Calculated properties

## 4H-SiC, boron–oxygen defect pair (B<sub>Si</sub>–O<sub>C</sub>), 4H polytype, charge 0, Cs symmetry, atom: the defect's O, with 3 Si as neighbours
r2SCAN results
on-site force constant (stiffest axis, with all other atoms held): 14.7 eV/Å²
on-site force constant (middle axis, with all other atoms held): 14.0 eV/Å²
on-site force constant (softest axis, with all other atoms held): 8.88 eV/Å²

## hexagonal La<sub>2</sub>O<sub>3</sub> [P-3m1], nitrogen–vacancy defect pair (N<sub>O</sub>–V<sub>La</sub>), charge +1, at a 4-fold site of O, C1 symmetry, atom: the defect's N, with 2 O and 3 La as neighbours
r2SCAN results
on-site force constant (stiffest axis, with all other atoms held): 36.0 eV/Å²
on-site force constant (middle axis, with all other atoms held): 22.0 eV/Å²
on-site force constant (softest axis, with all other atoms held): 1.31 eV/Å²